r2SCAN predicts that a Ga atom (neighbours O at 1.83, 1.94, 1.98 and 2.20 Å; H at 1.55 Å; nearest metal Ga at 3.00 Å; 1.55 Å from the defect) at interstitial H (charge -1; as H on metal; nearest metals Ga at 1.5 Å, Ga at 2.4 Å, Ga at 2.6 Å, Ga at 3.0 Å and Ga at 3.1 Å) in non-crystalline Ga-Zn oxide of metal composition Ga:Zn = 5:1 (remark: such values missed their lab check; a learned potential made the glass; usually not the lowest form at this charge) has a ⁷¹Ga NMR quadrupolar coupling parameter C_Q of -23.4 MHz and a η_Q of 0.78. HSE06 on r2SCAN geometries gives a Ga atom (bonded to 4 O; to 5 O without the defect; 2.01 Å from the defect) at an O vacancy (charge +2; the missing O was bonded to 1 In and 2 Ga; nearest metals In at 1.9 Å, Ga at 2.0 Å, Ga at 2.6 Å, Ga at 2.7 Å and In at 3.3 Å) in non-crystalline In-Ga oxide of metal composition In:Ga = 1:5 (remark: such values missed their lab check; a learned potential made the glass; includes a lasting rearrangement of the glass) a ⁷¹Ga NMR quadrupolar coupling parameter C_Q of -9.3 MHz.